First-principles data

Formula, Space group, Theory, Bulk modulus [GPa]
Fe3Co, #166, r2SCAN, 195